Computed values

amorphous InGaZnO4 with a low mass density of 5.53 g cm⁻³, Ga atom (neighbours O at 1.80, 1.89 and 1.90 Å; H at 1.58 Å; nearest metal In at 3.05 Å; 1.58 Å from the defect) at an O vacancy holding one H (charge +1; as H on metal; the missing O was bonded to 1 In, 2 Ga and 1 Zn; nearest metals Ga at 1.7 Å, In at 2.5 Å, Ga at 2.6 Å, Zn at 2.7 Å and Ga at 3.4 Å)
functional: LAK on r²SCAN geometries
remark: such values missed their lab check; a learned potential made the glass
⁷¹Ga quadrupolar coupling constant C_Q: -25.6 MHz
η_Q: 0.31